Simulation summary

1. clean Nb(110), reaction AlMe3 → AlMe2* + Me* (dissociative adsorption), 1.23 nm² surface cell: r2SCAN+rVV10 QTAIM (Bader) charge of the reacting Al atom at the transition state 1.25 e, QTAIM (Bader) charge of the reacting C atom at the transition state -0.74 e
2. hydroxylated monoclinic ZrO2(001), with 7.5 bridging OH per nm², reaction O-AlMeCl* + H2O → O-AlCl(OH)* + CH4 (co-reactant's ligand exchange; following O-H* + AlMe2Cl → O-AlMeCl* + CH4; the grafted Al is bonded to two O and one OH of the surface), 1.07 nm² supercell: r2SCAN+rVV10 (remark: charges from the smooth valence density) Bader charge QB (reacting Al, TS) 2.48 e, Bader charge QB (reacting C, TS) -0.60 e, Bader charge QB (reacting O, TS) -1.35 e, Bader charge QB (reacting H, TS) 0.50 e
3. fluorinated α-Al2O3(0001) with 10.2 F/nm², ligand transfer F* + SiCl(CH3)3 → Cl* + SiF(CH3)3, which hands Cl to a top Al atom (originally bonded to 2 O and 2 F), 1.37 nm² surface cell: r2SCAN+rVV10 (remark: the starting site has a lower form) TS Bader partial charge on the reacting Al atom 2.58 e, TS Bader partial charge on the reacting F atom -0.89 e, TS Bader partial charge on the reacting Si atom 2.88 e, TS Bader partial charge on the reacting Cl atom -0.77 e
4. (0001)-oriented beta-Si3N4 with surface concentrations of 6.0 NH2/nm2 and 6.0 NH/nm2, reaction N-H* + N-AlMe(OiPr)* → (N)2Al(OiPr)* + CH4 (later ligand exchange; following N-H* + AlMe2(OiPr) → N-AlMe(OiPr)* + CH4; the grafted Al is bonded to one N and two NH2 of the surface), 1.50 nm² supercell: r2SCAN+rVV10 (remark: other bonds change too; charges from the smooth valence density) Bader charge QB (reacting Al, TS) 2.42 e, Bader charge QB (reacting C, TS) -0.56 e
5. AlN(10-10) with each topmost Al capped by one OH and each topmost N by one H, etch step *Al + *NH + HCl(g) + H2O(g) → *Al-Cl + *NH-H + H2O(g) (HCl splitting its H-Cl bond over Al and NH, with H2O as the proton's relay), 0.93 nm² surface cell: r2SCAN+rVV10 (remark: the saddle covers only a later part of the step; the surface is metastable, as it has a lower form; charges from the smooth valence density) net atomic charge of the reacting Al in the TS from Bader analysis 2.43 e, net atomic charge of the reacting N in the TS from Bader analysis -1.90 e, net atomic charge of the reacting Cl in the TS from Bader analysis -0.80 e, net atomic charge of the reacting O in the TS from Bader analysis -1.31 e